First-principles data

HSE06-D3(BJ)//r²SCAN+rVV10 gives the reaction Ni(hfac)* + F* → Ni vacancy + NiF(hfac)(g) at a top Ni atom (originally bonded to 5 F) on NiF2(110) (1.20 nm² cell) (remark: not checked against measurements) a desorption energy of the volatile etch product of 4.96 eV.
LAK on r²SCAN geometries predicts that an In atom (neighbours O at 2.04, 2.06, 2.11, 2.22 and 2.36 Å; nearest metal Ga at 3.17 Å; 2.56 Å from the defect) at an O vacancy (charge +1; the missing O was bonded to 1 In, 1 Ga and 1 Zn; nearest metals Ga at 1.9 Å, Zn at 2.5 Å, In at 2.6 Å, In at 3.1 Å and Ga at 3.4 Å) in a-In–Ga–Zn–O with cation ratio In:Ga:Zn = 3:2:1 (remark: a learned potential made the glass; it may ionize in a larger cell; this form is never the stable one in HSE06) has a local s spin magnetization inside the PAW sphere of 0.003 electrons, an α minus β p-electron population in the atom's PAW sphere of -0.001 electrons and a d component of the site-projected spin magnetisation (PAW sphere) of 0.000 electrons.
rev-vdW-DF2 predicts that F penetration into stepped Mo(321) (F at 1.8 at./nm², from its strongest binding site on the surface to its strongest within 2.15 Å below it) (remark: not checked against measurements) has an energy barrier for the entire pathway, neglecting zero-point vibrational energy of 5.71 eV, a zero-point energy (ZPE) contribution to the activation barrier of 0 eV and a pre-exponential factor at 300 °C of 2.3e+12 s⁻¹.
HSE06 ΔSCF on r²SCAN geometries gives a Se<sub>O</sub> center in IGZO (InGaZnO<sub>4</sub>) (P2/m, #10) (Ga and Zn ordered in rows, charge +2, on the O site with 2 Ga at 1.90 Å and 2 Zn at 1.99 to 2.34 Å, atom: Zn with 3 O at 1.84 to 2.01 Å and 1 Se at 2.32 Å, 2.3 Å from the defect) (remark: such values missed their lab check, which had only other elements) an E<sub>B</sub>(Zn 2p) − E<sub>B</sub>(Zn 2p, perfect crystal) of 1.23 eV.
HISS predicts that the +2 charge state of the peroxide created when holes self-trap in amorphous In<sub>2</sub>O<sub>3</sub> (within a few Å of an O site at the valence band maximum, originally coordinated to three In atoms at 2.09, 2.15 and 2.25 Å, Fermi level at the CBM, referenced to the defect-free film) (remark: a learned potential made the glass; not checked against measurements, and a related check on crystals missed; one site in one model) has an energy of formation for charge state +2 of 3.23 eV.
DFT (r2SCAN) gives an O atom (bonded to 1 In, 1 Ga and 1 Zn; 2.60 Å from the defect) at interstitial H (charge -1; as a hydroxyl; nearest metals Zn at 2.6 Å, In at 2.7 Å, In at 2.7 Å, Zn at 2.9 Å and In at 2.9 Å) in amorphous In-Ga-Zn oxide (In:Ga:Zn = 2:1:2) (remark: such values missed their lab check; a learned potential made the glass; it may ionize in a larger cell; metals trap two of the electrons, and in HSE06 such forms are almost never as stable as charge +1) a C_Q (e²qQ/h) of ¹⁷O of 4.75 MHz and a η (EFG) of 0.58.
DFT (r2SCAN) gives a Zn atom (neighbours O at 1.90, 1.93 and 2.01 Å; nearest metal Zn at 2.75 Å; 1.76 Å from the defect) at an O vacancy (charge +1; the missing O was bonded to 1 In and 2 Zn; nearest metals Zn at 1.8 Å, In at 1.9 Å, Zn at 1.9 Å, Zn at 2.9 Å and In at 3.0 Å) in amorphous In-Ga-Zn oxide (In:Ga:Zn = 1:1:4) (remark: a learned potential made the glass; this form is never the stable one in HSE06) a local s spin magnetization inside the PAW sphere of 0.019 electrons, an α minus β p-electron population in the atom's PAW sphere of 0.037 electrons and a d component of the site-projected spin magnetisation (PAW sphere) of 0.012 electrons.
HSE06-D3//r²SCAN+rVV10 predicts that Si2Cl6 adsorbed on hydroxylated bixbyite Y2O3(111), with 3.1 bridging OH per nm² (coverage 0.52 per nm², reacted: split into Si2Cl5 (on O and Y) and Cl (on Y), 1 Si-Cl bond opened) (remark: not checked against measurements; other products may be lower) has an E<sub>ads</sub> for reactive adsorption from the gas phase (negative if exothermic) of -5.63 eV.
r²SCAN+rVV10 with HSE06 band edges + a hydrogenic model with r²SCAN's band mass predicts that a Hf<sub>Sb</sub> center in rhombohedral antimony(III) telluride (under the most favourable growth conditions for the dopant, Δμ_Hf = -2.5 eV and Δμ_Sb = 0 eV relative to the elemental phases) (remark: an unsure finite-size correction; not checked against measurements) has a defect formation energy ΔH<sub>D</sub>,q (q = 0, E<sub>F</sub> = E<sub>V</sub>) of 0.74 eV.
ωB97M-V//ωB97X-D3(BJ) predicts that the gas-phase dissociative electron attachment e⁻ + n-C3F7OCH3 → CH3OCF2CFCF3⁻ + F (parent molecule: heptafluoropropyl methyl ether) (remark: not checked against measurements) has a thermochemical onset at 0 K of 2.73 eV.
r²SCAN-D4//ωB97X-D3(BJ) predicts that the gas-phase ion-pair formation e⁻ + Ru(chd)(CO)3 → Ru(CO)3⁻ + chd⁺ + e⁻ (chd: 1,3-cyclohexadiene) (remark: not checked against measurements) has a thermochemical onset at 0 K of 8.49 eV.
r²SCAN+rVV10 gives polar orthorhombic (Pca21) Hf<sub>0.75</sub>Zr<sub>0.25</sub>O<sub>2</sub> with La on 6.25% of the cation sites and compensating vacancies on 1.56% of the O sites (stress-free, Hf<sub>23</sub>Zr<sub>7</sub>La<sub>2</sub>O<sub>63</sub> SQS supercell, one configuration) a mean BEC of La of 4.30 e, a mean BEC of Hf of 5.20 e, a mean BEC of Zr of 5.28 e and a mean BEC of O of -2.62 e.